Calculated properties

| Compound | Symmetry | Theory | Debye temperature (elastic) [K] |
|---|---|---|---|
| RbKLi2Se2 | P4mm | LDA | 247.6 |
| tetragonal Ca2PdH4 | I4/mmm | PBEsol | 421.4 |
| trigonal Sn4Si3C | P3m1 | HSE06 | 337.8 |
| Cs3GaF6 | P-1 | PET-MAD-S 1.6+D3(BJ) (machine-learned potential) | 141.0 |
| trigonal MgZn3Se3Te | P3m1 | PBEsol | 242.7 |
| rhombohedral Y2Co3Ge | R-3m | PBEsol | 342.1 |
| Ba2IrNiO6 | Fm-3m | PBEsol | 418.0 |
| wolframite-type scandium niobate | - | PET-OMAD-S (machine-learned potential) | 523.5 |
| PdAu2In | P4/mmm | PBEsol | 188.8 |
| orthorhombic Co4RuWSi4 | Cmmm | MACE-MPA-0 (machine-learned potential) | 303.6 |
| ZnTlAlSeTe3 | P1 | PBEsol | 176.6 |
| Sr2CaSnTe4 | P2/m | PBEsol | 213.8 |